First-principles data

LC-ωPBE-D3(BJ)/SMD//B3LYP-D4 run on the aqueous oxidation of the Si-Ge bond of SiH2(GeH3)-GeH3 (a cluster model of SiGe) by H2O2, no further explicit waters, etchant at 1 mol/L, one-step oxidation (remark: this method missed its lab check; ωB97M-V's barriers for Ge and SiGe are far above those from measured etch rates) finished: Gibbs energy barrier at 25 °C (largest rise from the reactants or any minimum reached first) = 179.6 kJ/mol, log10 of the Eyring rate per bond in s⁻¹ (25 °C, 1 mol/L of etchant) = -18.7
ωB97M-V/SMD//B3LYP-D4 run on aqueous cleavage of the Ga-O bond of Ga(OH)2(H2O)-OSn(OH)3 (a cluster model of an oxide of In, Ga, Zn or Sn, such as IGZO or ITO) by HF with H3O⁺, explicit solvation by 3 extra waters, 1 molar etchant in preassociated form, bond from metal to entering group formed first (remark: this method missed its lab check; the metal has fewer neighbors than in many solids, so may react far more easily than its film; the metal may hold too few waters; ωB97M-V's barriers on metals are below measured ones; forms with a further bridge, which can be much lower, were left out) finished: Gibbs energy barrier at 25 °C (largest rise from the reactants or any minimum reached first) = 54.2 kJ/mol, log10 of the Eyring rate per bond in s⁻¹ (25 °C, 1 mol/L of preassociated etchant) = 3.3
ωB97M-V/C-PCM//B3LYP-D4 run on wet-chemical scission of the organosilicate low-k model compound Si(CH₃)₂(OH)–OSi(OH)₃ at its Si–O bond by HF combined with H₃PO₄ in aqueous medium, explicit solvation by 3 extra waters, 1 molar etchant in preassociated form, associative channel (remark: this method missed its lab check) finished: Gibbs energy barrier at 25 °C (largest rise from the reactants or any minimum reached first) = 92.9 kJ/mol, log10 of the Eyring rate per bond in s⁻¹ (25 °C, 1 mol/L of preassociated etchant) = -3.5
LC-ωPBE-D3(BJ)/SMD//B3LYP-D4 run on Si(GeH₃)(OH)F-GeH₃ + H₂O₂ reaction in water (Si–Ge bond oxidation, cluster model of SiGe), 3 extra explicit H2O, [etchant] = 1 M, multistep oxidation pathway (remark: this method missed its lab check; ωB97M-V's barriers for Ge and SiGe are far above those from measured etch rates) finished: Gibbs energy barrier at 25 °C (largest rise from the reactants or any minimum reached first) = 104.2 kJ/mol, log10 of the Eyring rate per bond in s⁻¹ (25 °C, 1 mol/L of etchant) = -5.5
PBE0-D3(BJ)/SMD//B3LYP-D4 run on the aqueous oxidation of the Ge-Si bond of Ge(SiH3)2(OH)-SiH3 (a cluster model of SiGe) by ClO⁻, 3 further explicit waters, etchant at 1 mol/L, an alternative to the lowest path found, one-step oxidation (remark: this method missed its lab check; only the oxidant's O transfer was searched, and its Cl transfer may be much faster; ωB97M-V's barriers for Ge and SiGe are far above those from measured etch rates) finished: Gibbs energy barrier at 25 °C (largest rise from the reactants or any minimum reached first) = 44.3 kJ/mol
LC-ωPBE-D3(BJ)/SMD//B3LYP-D4 run on reaction of the HF₂⁻ anion with SiF₃–OSiH₃ (model compound for SiO₂) that cleaves the Si–O linkage in water, etchant conc. 1 M, 3 added explicit waters, 2nd alternate to the lowest path located, associative type (remark: this method missed its lab check; rough, as a constrained structure stands in for a saddle) finished: Gibbs energy barrier at 25 °C (largest rise from the reactants or any minimum reached first) = 33.4 kJ/mol
LC-ωPBE-D3(BJ)/SMD//B3LYP-D4 run on wet-etch step in which aqueous F⁻ breaks the Si-O bond of the SiO₂ cluster model SiF₃-OSiH₃, microsolvated by 4 extra waters, 1 mol/L etchant, associative route (remark: this method missed its lab check) finished: Gibbs energy barrier at 25 °C (largest rise from the reactants or any minimum reached first) = 32.6 kJ/mol, log10 of the Eyring rate per bond in s⁻¹ (25 °C, 1 mol/L of etchant) = 7.1
ωB97M-V/SMD//B3LYP-D4 run on reaction of aqueous HF with SiH(SiH₃)₂-H (a cluster model of silicon) that breaks the Si-H bond, microsolvated by 2 extra waters, 1 mol/L etchant, associative route (remark: this method missed its lab check) finished: Gibbs energy barrier at 25 °C (largest rise from the reactants or any minimum reached first) = 114.8 kJ/mol, log10 of the Eyring rate per bond in s⁻¹ (25 °C, 1 mol/L of etchant) = -7.3, log10 of the second-order Eyring rate constant per bond in L mol⁻¹ s⁻¹ (25 °C, dilute limit) = -7.3
PBE0-D3(BJ)/SMD//B3LYP-D4 run on aqueous-phase Sn–O bond breaking by the HF₂⁻ anion in tin silicate modeled by the Sn(OH)₃-OSi(OH)₃ cluster, 3 additional explicit waters, etchant concentration 1 mol L⁻¹, via initial coordination of the entering ligand to the metal, not the lowest route located (remark: this method missed its lab check; the metal has fewer neighbors than in many solids, so may react far more easily than its film; the metal may hold too few waters; ωB97M-V's barriers on metals are below measured ones; forms with a further bridge, which can be much lower, were left out) finished: Gibbs energy barrier at 25 °C (largest rise from the reactants or any minimum reached first) = 44.6 kJ/mol
ωB97M-V/SMD//B3LYP-D4 run on the aqueous cleavage of the Si-Si bond of SiH(SiH3)(OH)-SiH3 (a cluster model of silicon) by water (helped by NH3), 3 further explicit waters, etchant at 1 mol/L, associative path (remark: this method missed its lab check) finished: Gibbs energy barrier at 25 °C (largest rise from the reactants or any minimum reached first) = 51.8 kJ/mol, log10 of the Eyring rate per bond in s⁻¹ (25 °C, 1 mol/L of etchant) = 3.7, log10 of the second-order Eyring rate constant per bond in L mol⁻¹ s⁻¹ (25 °C, dilute limit) = 3.7
ωB97M-V/C-PCM//B3LYP-D4 run on Si-Si oxidation in the Si(SiH₃)(OH)₂-SiH₃ silicon cluster model by H₂O₂(aq), 2 extra explicit H2O, [etchant] = 1 M, multistep oxidation pathway (remark: this method missed its lab check) finished: Gibbs energy barrier at 25 °C (largest rise from the reactants or any minimum reached first) = 90.8 kJ/mol, log10 of the Eyring rate per bond in s⁻¹ (25 °C, 1 mol/L of etchant) = -3.1
ωB97M-V/SMD//B3LYP-D4 run on Si–N bond cleavage by aqueous H₂F₃⁻ in the silicon nitride cluster model Si(NH₂)F₂-NHSiH₃, explicit solvation by 3 further H2O, 1 mol dm⁻³ etchant, associative mechanism as an alternative to the lowest route found (remark: this method missed its lab check; rough, as a constrained structure stands in for a saddle; ωB97M-V's Si-N barriers are far below those from measured etch rates) finished: Gibbs energy barrier at 25 °C (largest rise from the reactants or any minimum reached first) = 48.2 kJ/mol
PBE0-D3(BJ)/SMD//B3LYP-D4 run on the aqueous cleavage of the Si-O bond of SiF3-OSi(OH)2F (a cluster model of SiO2) by water (helped by H3PO4), 3 further explicit waters, etchant at 1 mol/L, associative path (remark: this method missed its lab check; rough, as its top isn't a saddle) finished: Gibbs energy barrier at 25 °C (largest rise from the reactants or any minimum reached first, even off the path) = 39.8 kJ/mol, log10 of the Eyring rate per bond in s⁻¹ (25 °C, 1 mol/L of etchant) = 5.8
ωB97M-V/SMD//B3LYP-D4 run on aqueous cleavage of the Zn-O bond of Zn(OH)(H2O)2-OIn(OH)2(H2O) (a cluster model of an oxide of In, Ga, Zn or Sn, such as IGZO or ITO) by HF with H3O⁺, with 3 extra explicit solvent waters and 1 molar etchant (already assembled), an alternative to the lowest-lying pathway found, new ligand first attaches to the metal center (remark: this method missed its lab check; the metal has fewer neighbors than in many solids, so may react far more easily than its film; the metal may hold too few waters; ωB97M-V's barriers on metals are below measured ones; forms with a further bridge, which can be much lower, were left out) finished: Gibbs energy barrier at 25 °C (largest rise from the reactants or any minimum reached first) = 41.3 kJ/mol
ωB97M-V/C-PCM//B3LYP-D4 run on the aqueous cleavage of the Si-N bond of Si(NH2)3-NH2 (a cluster model of silicon nitride) by water, 2 further explicit waters, in pure water, an alternative to the lowest path found, associative path (remark: this method missed its lab check; ωB97M-V's Si-N barriers are far below those from measured etch rates) finished: Gibbs energy barrier at 25 °C (largest rise from the reactants or any minimum reached first) = 82.5 kJ/mol
LC-ωPBE-D3(BJ)/SMD//B3LYP-D4 run on the aqueous oxidation of the Si-H bond of SiH(SiH3)2-H (a cluster model of silicon) by HO2⁻, 4 further explicit waters, etchant at 1 mol/L, multistep oxidation (remark: this method missed its lab check) finished: Gibbs energy barrier at 25 °C (largest rise from the reactants or any minimum reached first) = 105.8 kJ/mol, log10 of the Eyring rate per bond in s⁻¹ (25 °C, 1 mol/L of etchant) = -5.7
PBE0-D3(BJ)/SMD//B3LYP-D4 run on hydrolysis of Si(CH₂Cl)(CH₃)₂-OSiH₃ at the Si-O bond by H2O with H₃PO₄ as helper, in water (cluster model of a silylated oxide or low-k film), direct reaction in 1 M etchant without forming an adduct, 3 extra explicit solvent waters (remark: this method missed its lab check) finished: Gibbs energy barrier at 25 °C (largest rise from the reactants or any minimum reached first) = 104.9 kJ/mol, log10 of the Eyring rate per bond in s⁻¹ (25 °C, 1 mol/L of etchant) = -5.6
PBE0-D3(BJ)/SMD//B3LYP-D4 run on nucleophilic cleavage of the Si–O bond of SiF₃–OHf(OH)₃, a molecular model of hafnium silicate, by the F⁻ ion in water, explicit solvation by 3 further H2O, 1 mol dm⁻³ etchant, associative mechanism as an alternative to the lowest route found (remark: this method missed its lab check; the metal has fewer neighbors than in many solids, so may react far more easily than its film; the metal may hold too few waters; forms with a further bridge, which can be much lower, were left out) finished: Gibbs energy barrier at 25 °C (largest rise from the reactants or any minimum reached first) = 41.2 kJ/mol
ωB97M-V/C-PCM//B3LYP-D4 run on HF/H₃O⁺ etching of the Si–O bond of Si(OH)₂–O in the cyclic cluster Si(OH)₂O(SiH₂O) modelling strained SiO₂, in aqueous solution, explicit solvation by 3 extra waters, 1 molar etchant in preassociated form, associative channel, distinct from the lowest channel identified (remark: this method missed its lab check) finished: Gibbs energy barrier at 25 °C (largest rise from the reactants or any minimum reached first) = 33.8 kJ/mol
PBE0-D3(BJ)/SMD//B3LYP-D4 run on wet-etch step in which HF and H₃O⁺ in water jointly break the Si-N bond of the SiCN cluster model SiF₃-N(CH₃)₂, explicit solvation by 3 extra waters, 1 molar etchant in preassociated form, associative channel (remark: this method missed its lab check; ωB97M-V's Si-N barriers are far below those from measured etch rates) finished: Gibbs energy barrier at 25 °C (largest rise from the reactants or any minimum reached first) = 73.2 kJ/mol, log10 of the Eyring rate per bond in s⁻¹ (25 °C, 1 mol/L of preassociated etchant) = 0.0
ωB97M-V/SMD//B3LYP-D4 run on the aqueous oxidation of the Ge-Ge bond of GeH-Ge at a corner of a ten-atom cage cut from germanium and capped with H, as on a (111) face (a cluster model of germanium) by H2O2, 3 further explicit waters, etchant at 1 mol/L, one-step oxidation (remark: this method missed its lab check; B3LYP-D4 and ωB97M-V disagree, so the saddle may be misplaced; probably too high, as this functional overestimates saddles with a long O-O bond; ωB97M-V's barriers for Ge and SiGe are far above those from measured etch rates) finished: Gibbs energy barrier at 25 °C (largest rise from the reactants or any minimum reached first) = 175.7 kJ/mol, log10 of the Eyring rate per bond in s⁻¹ (25 °C, 1 mol/L of etchant) = -18.0, log10 of the second-order Eyring rate constant per bond in L mol⁻¹ s⁻¹ (25 °C, dilute limit) = -18.0
ωB97M-V/SMD//B3LYP-D4 run on aqueous reaction of H₃PO₄ with B(OH)₂-OSi(OH)₃ (a model cluster for borosilicate glass) that breaks the B–O bond, microsolvated by 4 extra waters, 1 mol/L etchant, associative route (remark: this method missed its lab check) finished: Gibbs energy barrier at 25 °C (largest rise from the reactants or any minimum reached first) = 51.5 kJ/mol, log10 of the Eyring rate per bond in s⁻¹ (25 °C, 1 mol/L of etchant) = 3.8, log10 of the second-order Eyring rate constant per bond in L mol⁻¹ s⁻¹ (25 °C, dilute limit) = 3.8
ωB97M-V/C-PCM//B3LYP-D4 run on HF-promoted hydrolysis of the Si-O linkage of Si(OH)₃-OH in water, explicit solvation by 3 further H2O, 1 mol dm⁻³ etchant, associative mechanism as an alternative to the lowest route found (remark: this method missed its lab check) finished: Gibbs energy barrier at 25 °C (largest rise from the reactants or any minimum reached first) = 90.2 kJ/mol
r2SCAN-D4/SMD//B3LYP-D4 run on Ge–N bond cleavage in GeF₃-NH₂ (a cluster model of an oxidized germanium nitride surface) by OH⁻ in aqueous solution, microsolvated by 3 extra waters, 1 mol/L etchant, associative route (remark: this method missed its lab check) finished: Gibbs energy barrier at 25 °C (largest rise from the reactants or any minimum reached first) = 48.9 kJ/mol, log10 of the Eyring rate per bond in s⁻¹ (25 °C, 1 mol/L of etchant) = 4.2
ωB97M-V/C-PCM//B3LYP-D4 run on Si–F bond cleavage in Si(OH)₃-F via acid hydrolysis with H₃O⁺ in water, 1 further explicit water, etchant at 1 mol/L, associative path (remark: this method missed its lab check; with so few waters the barrier may be far off) finished: Gibbs energy barrier at 25 °C (largest rise from the reactants or any minimum reached first) = 106.7 kJ/mol, log10 of the Eyring rate per bond in s⁻¹ (25 °C, 1 mol/L of etchant) = -5.9
PBE0-D3(BJ)/SMD//B3LYP-D4 run on ClO⁻ oxidation of the germanium–hydrogen bond of Ge(GeH₃)₃-H, a cluster representing germanium, in aqueous medium, 3 additional explicit water molecules, 1 M etchant, single-step oxidation (remark: this method missed its lab check; B3LYP-D4 and ωB97M-V disagree, so the saddle may be misplaced; only the oxidant's O transfer was searched, and its Cl transfer may be much faster; ωB97M-V's barriers for Ge and SiGe are far above those from measured etch rates) finished: Gibbs energy barrier at 25 °C (largest rise from the reactants or any minimum reached first) = 84.4 kJ/mol, log10 of the Eyring rate per bond in s⁻¹ (25 °C, 1 mol/L of etchant) = -2.0
PBE0-D3(BJ)/SMD//B3LYP-D4 run on GeH₂(OH)-SnH₃ + H₂O₂ reaction in water (Ge–Sn bond oxidation, cluster model of GeSn), explicit solvation by 3 further H2O, 1 mol/L etchant, a pathway other than the lowest identified, oxidation proceeding in one step (remark: this method missed its lab check) finished: Gibbs energy barrier at 25 °C (largest rise from the reactants or any minimum reached first) = 131.8 kJ/mol
ωB97M-V/SMD//B3LYP-D4 run on reaction of the HF₂⁻ anion with Si(OH)₂F–OSiH₃ (model compound for SiO₂) that cleaves the Si–O linkage in water, explicit solvation by 4 further H2O, 1 mol dm⁻³ etchant, associative mechanism as an alternative to the lowest route found (remark: this method missed its lab check) finished: Gibbs energy barrier at 25 °C (largest rise from the reactants or any minimum reached first) = 37.2 kJ/mol
r2SCAN-D4/SMD//B3LYP-D4 run on the aqueous cleavage of the Si-O bond of SiF3-OSiH3 (a cluster model of SiO2) by acid hydrolysis with H3O⁺, 6 further explicit waters, etchant at 1 mol/L, associative path (remark: this method missed its lab check; rough, as its top isn't a saddle; probably too high, as the hydronium must stay beside the bond) finished: Gibbs energy barrier at 25 °C (largest rise from the reactants or any minimum reached first) = 36.8 kJ/mol, log10 of the Eyring rate per bond in s⁻¹ (25 °C, 1 mol/L of etchant) = 6.3
ωB97M-V/C-PCM//B3LYP-D4 run on aqueous cleavage of the Si-N bond of Si(SiH3)2(NH2)-NHSiH3 (a cluster model of silicon-rich nitride) by HF with H3O⁺, explicit solvation by 3 extra waters, 1 molar etchant in preassociated form, associative channel (remark: this method missed its lab check; probably overstates the barrier, as another protonated group would leave first; rough, as its top isn't a saddle; ωB97M-V's Si-N barriers are far below those from measured etch rates) finished: Gibbs energy barrier at 25 °C (largest rise from the reactants or any minimum reached first) = 19.1 kJ/mol, log10 of the Eyring rate per bond in s⁻¹ (25 °C, 1 mol/L of preassociated etchant) = 9.4
LC-ωPBE-D3(BJ)/SMD//B3LYP-D4 run on the aqueous cleavage of the Si-C bond of Si(OH)3-CH3 (a cluster model of a low-k organosilicate) by acid hydrolysis with H3O⁺, 2 further explicit waters, etchant at 1 mol/L, dissociative path (remark: this method missed its lab check; probably too high, as the hydronium must stay beside the bond) finished: Gibbs energy barrier at 25 °C (largest rise from the reactants or any minimum reached first) = 165.7 kJ/mol, log10 of the Eyring rate per bond in s⁻¹ (25 °C, 1 mol/L of etchant) = -16.2
r2SCAN-D4/SMD//B3LYP-D4 run on aqueous-phase reaction Si(CH₂CH₂CF₃)(OH)₂-OSiH₃ + H₃PO₄ breaking the Si-O bond (cluster model of a low-k film or silane monolayer), microsolvated by 3 extra waters, 1 mol/L etchant, associative route (remark: this method missed its lab check; a lower path may exist) finished: Gibbs energy barrier at 25 °C (largest rise from the reactants or any minimum reached first) = 72.3 kJ/mol, log10 of the Eyring rate per bond in s⁻¹ (25 °C, 1 mol/L of etchant) = 0.1